Calculated properties

[r2SCAN] Mg₅GaAl₂ in Cmcm, no. 63: orbital-resolved DOS at E_F for Ga 4s (eV⁻¹ per Ga atom) = 0.11, orbital-resolved DOS at E_F for Ga 4p (eV⁻¹ per Ga atom) = 0.38, orbital-resolved DOS at E_F for Al 3p (eV⁻¹ per Al atom) = 0.42
[r2SCAN] Rb3Li2HgF8 in P-3m1: orbital-resolved DOS at E_F for Hg 5d (eV⁻¹ per Hg atom) = 1.69, orbital-resolved DOS at E_F for F 2p (eV⁻¹ per F atom) = 0.83
[r2SCAN] Ba₂CuAu₆Si in R3̄m, no. 166: orbital-resolved DOS at E_F for Ba 5d (eV⁻¹ per Ba atom) = 0.61, orbital-resolved DOS at E_F for Cu 3d (eV⁻¹ per Cu atom) = 0.14, orbital-resolved DOS at E_F for Au 5d (eV⁻¹ per Au atom) = 0.075, orbital-resolved DOS at E_F for Si 3p (eV⁻¹ per Si atom) = 0.37
[r2SCAN] CaCuGe in P6₃/mmc, no. 194: orbital-resolved DOS at E_F for Ca 3d (eV⁻¹ per Ca atom) = 0.30, orbital-resolved DOS at E_F for Cu 3d (eV⁻¹ per Cu atom) = 0.18, orbital-resolved DOS at E_F for Ge 4s (eV⁻¹ per Ge atom) = 0.016, orbital-resolved DOS at E_F for Ge 4p (eV⁻¹ per Ge atom) = 0.86
[r2SCAN] V₁₂Fe₃Co in Pmmm, no. 47: orbital-resolved DOS at E_F for V 3d (eV⁻¹ per V atom) = 0.65, orbital-resolved DOS at E_F for Fe 3d (eV⁻¹ per Fe atom) = 0.65, orbital-resolved DOS at E_F for Co 3d (eV⁻¹ per Co atom) = 0.54
[r2SCAN] YMgRhAu in F4̄3m, no. 216: orbital-resolved DOS at E_F for Y 4d (eV⁻¹ per Y atom) = 0.86, orbital-resolved DOS at E_F for Rh 4d (eV⁻¹ per Rh atom) = 0.57, orbital-resolved DOS at E_F for Au 5d (eV⁻¹ per Au atom) = 0.077
[r2SCAN] LaIr₂Ge₂ in P4/nmm, no. 129: orbital-resolved DOS at E_F for La 5d (eV⁻¹ per La atom) = 0.65, orbital-resolved DOS at E_F for La 4f (eV⁻¹ per La atom) = 0.086, orbital-resolved DOS at E_F for Ir 5d (eV⁻¹ per Ir atom) = 0.45, orbital-resolved DOS at E_F for Ge 4s (eV⁻¹ per Ge atom) = 0.041, orbital-resolved DOS at E_F for Ge 4p (eV⁻¹ per Ge atom) = 0.36
[r2SCAN] UCoB₄ in Pbam, no. 55: orbital-resolved DOS at E_F for U 6d (eV⁻¹ per U atom) = 0.15, orbital-resolved DOS at E_F for U 5f (eV⁻¹ per U atom) = 1.41, orbital-resolved DOS at E_F for Co 3d (eV⁻¹ per Co atom) = 0.37, orbital-resolved DOS at E_F for B 2p (eV⁻¹ per B atom) = 0.050
[r2SCAN] FeCuAl₂ in Fm3̄m, no. 225: orbital-resolved DOS at E_F for Fe 3d (eV⁻¹ per Fe atom) = 0.60, orbital-resolved DOS at E_F for Cu 3d (eV⁻¹ per Cu atom) = 0.063, orbital-resolved DOS at E_F for Al 3p (eV⁻¹ per Al atom) = 0.17
[r2SCAN] Pu₂Pt in Pnma, no. 62: orbital-resolved DOS at E_F for Pu 6d (eV⁻¹ per Pu atom) = 0.48, orbital-resolved DOS at E_F for Pu 5f (eV⁻¹ per Pu atom) = 1.54, orbital-resolved DOS at E_F for Pt 5d (eV⁻¹ per Pt atom) = 0.15
[r2SCAN] Y₂Ni₄Al₃ in Cmce, no. 64: orbital-resolved DOS at E_F for Y 4d (eV⁻¹ per Y atom) = 0.62, orbital-resolved DOS at E_F for Ni 3d (eV⁻¹ per Ni atom) = 0.46, orbital-resolved DOS at E_F for Al 3p (eV⁻¹ per Al atom) = 0.41
[r2SCAN] Ca₆In₅Al in Cmmm, no. 65: orbital-resolved DOS at E_F for Ca 3d (eV⁻¹ per Ca atom) = 0.31, orbital-resolved DOS at E_F for In 5s (eV⁻¹ per In atom) = 0.040, orbital-resolved DOS at E_F for In 5p (eV⁻¹ per In atom) = 0.44, orbital-resolved DOS at E_F for Al 3p (eV⁻¹ per Al atom) = 0.48
[r2SCAN] NbV₂Rh in Ama2, no. 40: orbital-resolved DOS at E_F for Nb 4d (eV⁻¹ per Nb atom) = 0.39, orbital-resolved DOS at E_F for V 3d (eV⁻¹ per V atom) = 0.69, orbital-resolved DOS at E_F for Rh 4d (eV⁻¹ per Rh atom) = 0.30
[r2SCAN] ScGe in Immm, no. 71: orbital-resolved DOS at E_F for Sc 3d (eV⁻¹ per Sc atom) = 0.82, orbital-resolved DOS at E_F for Ge 4s (eV⁻¹ per Ge atom) = 0.029, orbital-resolved DOS at E_F for Ge 4p (eV⁻¹ per Ge atom) = 0.18
[r2SCAN] Y2MgAg2 in P4/mbm: orbital-resolved DOS at E_F for Y 4d (eV⁻¹ per Y atom) = 1.68, orbital-resolved DOS at E_F for Ag 4d (eV⁻¹ per Ag atom) = 0.053
[r2SCAN] ZrPd4Pt in Cmmm: orbital-resolved DOS at E_F for Zr 4d (eV⁻¹ per Zr atom) = 0.30, orbital-resolved DOS at E_F for Pd 4d (eV⁻¹ per Pd atom) = 0.30, orbital-resolved DOS at E_F for Pt 5d (eV⁻¹ per Pt atom) = 0.34
[r2SCAN] La₄RhPtAu₂ in P2/m, no. 10: orbital-resolved DOS at E_F for La 5d (eV⁻¹ per La atom) = 0.59, orbital-resolved DOS at E_F for La 4f (eV⁻¹ per La atom) = 0.078, orbital-resolved DOS at E_F for Rh 4d (eV⁻¹ per Rh atom) = 0.084, orbital-resolved DOS at E_F for Pt 5d (eV⁻¹ per Pt atom) = 0.055, orbital-resolved DOS at E_F for Au 5d (eV⁻¹ per Au atom) = 0.029
[r2SCAN] Sc2Cr3Si4 in P41212: orbital-resolved DOS at E_F for Sc 3d (eV⁻¹ per Sc atom) = 0.19, orbital-resolved DOS at E_F for Cr 3d (eV⁻¹ per Cr atom) = 0.36, orbital-resolved DOS at E_F for Si 3p (eV⁻¹ per Si atom) = 0.056
[r2SCAN] Sc₃IrCu in Cmcm, no. 63: orbital-resolved DOS at E_F for Sc 3d (eV⁻¹ per Sc atom) = 0.72, orbital-resolved DOS at E_F for Ir 5d (eV⁻¹ per Ir atom) = 0.23, orbital-resolved DOS at E_F for Cu 3d (eV⁻¹ per Cu atom) = 0.14
[r2SCAN] Ca2Zn2Ga in Immm: orbital-resolved DOS at E_F for Ca 3d (eV⁻¹ per Ca atom) = 0.43, orbital-resolved DOS at E_F for Zn 3d (eV⁻¹ per Zn atom) = 0.008, orbital-resolved DOS at E_F for Ga 4s (eV⁻¹ per Ga atom) = 0.023, orbital-resolved DOS at E_F for Ga 4p (eV⁻¹ per Ga atom) = 0.36
[r2SCAN] SrLa₂YCo in P4/mmm, no. 123: orbital-resolved DOS at E_F for Sr 4d (eV⁻¹ per Sr atom) = 0.56, orbital-resolved DOS at E_F for La 5d (eV⁻¹ per La atom) = 0.98, orbital-resolved DOS at E_F for La 4f (eV⁻¹ per La atom) = 0.11, orbital-resolved DOS at E_F for Y 4d (eV⁻¹ per Y atom) = 0.85, orbital-resolved DOS at E_F for Co 3d (eV⁻¹ per Co atom) = 0.37
[r2SCAN] Rh6Ga5Sn in Cmmm: orbital-resolved DOS at E_F for Rh 4d (eV⁻¹ per Rh atom) = 0.38, orbital-resolved DOS at E_F for Ga 4s (eV⁻¹ per Ga atom) = 0.067, orbital-resolved DOS at E_F for Ga 4p (eV⁻¹ per Ga atom) = 0.14, orbital-resolved DOS at E_F for Sn 5s (eV⁻¹ per Sn atom) = 0.075, orbital-resolved DOS at E_F for Sn 5p (eV⁻¹ per Sn atom) = 0.17
[r2SCAN] CaAgAu₄In₂ in R3̄m, no. 166: orbital-resolved DOS at E_F for Ca 3d (eV⁻¹ per Ca atom) = 0.37, orbital-resolved DOS at E_F for Ag 4d (eV⁻¹ per Ag atom) = 0.057, orbital-resolved DOS at E_F for Au 5d (eV⁻¹ per Au atom) = 0.081, orbital-resolved DOS at E_F for In 5s (eV⁻¹ per In atom) = 0.13, orbital-resolved DOS at E_F for In 5p (eV⁻¹ per In atom) = 0.50
[r2SCAN] ThMn₂Ge₂ in I4/mmm, no. 139: orbital-resolved DOS at E_F for Th 6d (eV⁻¹ per Th atom) = 0.40, orbital-resolved DOS at E_F for Th 5f (eV⁻¹ per Th atom) = 0.11, orbital-resolved DOS at E_F for Mn 3d (eV⁻¹ per Mn atom) = 0.27, orbital-resolved DOS at E_F for Ge 4s (eV⁻¹ per Ge atom) = 0.011, orbital-resolved DOS at E_F for Ge 4p (eV⁻¹ per Ge atom) = 0.074
[r2SCAN] Hf₂V₃Ru in R3̄m, no. 166: orbital-resolved DOS at E_F for Hf 5d (eV⁻¹ per Hf atom) = 0.63, orbital-resolved DOS at E_F for V 3d (eV⁻¹ per V atom) = 0.81, orbital-resolved DOS at E_F for Ru 4d (eV⁻¹ per Ru atom) = 0.16
[r2SCAN] RhIr3Ga4 in P4/mmm: orbital-resolved DOS at E_F for Rh 4d (eV⁻¹ per Rh atom) = 0.69, orbital-resolved DOS at E_F for Ir 5d (eV⁻¹ per Ir atom) = 0.39, orbital-resolved DOS at E_F for Ga 4s (eV⁻¹ per Ga atom) = 0.067, orbital-resolved DOS at E_F for Ga 4p (eV⁻¹ per Ga atom) = 0.10
[r2SCAN] Zr₂AuZn₂ in P4/mbm, no. 127: orbital-resolved DOS at E_F for Zr 4d (eV⁻¹ per Zr atom) = 1.07, orbital-resolved DOS at E_F for Au 5d (eV⁻¹ per Au atom) = 0.094, orbital-resolved DOS at E_F for Zn 3d (eV⁻¹ per Zn atom) = 0.021
[r2SCAN] LaPtPO in P4/nmm, no. 129: orbital-resolved DOS at E_F for La 5d (eV⁻¹ per La atom) = 0.15, orbital-resolved DOS at E_F for La 4f (eV⁻¹ per La atom) = 0.055, orbital-resolved DOS at E_F for Pt 5d (eV⁻¹ per Pt atom) = 0.40, orbital-resolved DOS at E_F for P 3p (eV⁻¹ per P atom) = 0.50, orbital-resolved DOS at E_F for O 2p (eV⁻¹ per O atom) = 0.033
[r2SCAN] IrPt₂B₂ in C2/m, no. 12: orbital-resolved DOS at E_F for Ir 5d (eV⁻¹ per Ir atom) = 0.40, orbital-resolved DOS at E_F for Pt 5d (eV⁻¹ per Pt atom) = 0.29, orbital-resolved DOS at E_F for B 2p (eV⁻¹ per B atom) = 0.12
[r2SCAN] BaNi₂Zn₉ in I4₁/amd, no. 141: orbital-resolved DOS at E_F for Ba 5d (eV⁻¹ per Ba atom) = 1.10, orbital-resolved DOS at E_F for Ni 3d (eV⁻¹ per Ni atom) = 0.72, orbital-resolved DOS at E_F for Zn 3d (eV⁻¹ per Zn atom) = 0.010
[r2SCAN+rVV10] InSbSe₄ in P2/m, no. 10: orbital-resolved DOS at E_F for In 5s (eV⁻¹ per In atom) = 0.001, orbital-resolved DOS at E_F for In 5p (eV⁻¹ per In atom) = 0.004, orbital-resolved DOS at E_F for Sb 5s (eV⁻¹ per Sb atom) = 0.041, orbital-resolved DOS at E_F for Sb 5p (eV⁻¹ per Sb atom) = 0.003, orbital-resolved DOS at E_F for Se 4p (eV⁻¹ per Se atom) = 0.14
[r2SCAN] HfTi₂Mn in Immm, no. 71: orbital-resolved DOS at E_F for Hf 5d (eV⁻¹ per Hf atom) = 0.34, orbital-resolved DOS at E_F for Ti 3d (eV⁻¹ per Ti atom) = 0.68, orbital-resolved DOS at E_F for Mn 3d (eV⁻¹ per Mn atom) = 0.29